RuFeSrO6 (space group P312)
functional: r2SCAN
remark: doubtful: the gap is so narrow that the bands may be inverted
me*: 3.45 m_0

ordered Sr0.75Ca0.25S (space group Cmmm), S-site N (N_{S}) (next to 1 Ca and 5 Sr), 1 in every 16 substituted
functional: r2SCAN
theoretical width of the largest electronic gap close to EF: 1.209 eV
theoretical energy separation between the highest filled and lowest empty states: 1.209 eV

NaCu2H2Se2O10 (space group C2/m), neutral H vacancy, 34-atom cell
functional: mBJ
net spin magnetization integrated over the cell: 3 Bohr magnetons
largest local magnetic moment (spin contribution): 0.873 Bohr magnetons

VRuO3 (space group P-1), (010) surface, 4.2 Å film
functional: r2SCAN
IP: 5.35 eV

AuMn4C2As (space group P-6m2), (11-20) face, thickness t = 7.4 Å
functional: r2SCAN
γ_surf: 1.48 J m⁻²

InAl3La4O4 (space group I4mm)
functional: PBEsol
E_form: -1.99 eV/atom

Ni5PtCoFe3 (space group Pm)
functional: PBEsol
E_form: -0.04 eV/atom

AlRh4Ca2Si3 (space group C222), Si-site Sb (Sb_{Si}) (4-fold site), 1 in every 9 substituted
functional: r2SCAN+SOC
average DOS within approximately ±0.4 eV of the Fermi level: 0.410 states/eV per atom

NiCu (space group R-3m)
functional: r2SCAN
cell length a: 2.483 Å
c: 49.01 Å

ordered Cd0.8Hg0.2O (space group C2/m)
functional: HSE06
remark: doubtful
theoretical Eg^dir: 0.613 eV

ordered In0.75Ga0.25S (space group Pm), neutral S vacancy (V_{S}) (site 4 of 4), 32-atom supercell
functional: r2SCAN
theoretical width of the largest electronic gap close to EF: 0.764 eV
theoretical energy separation between the highest filled and lowest empty states: 0.764 eV

In2Sc2YN5 (space group I4/mmm)
functional: PBEsol
lowest optical-branch frequency at the BZ center (negative for an imaginary mode): 94.16 cm^-1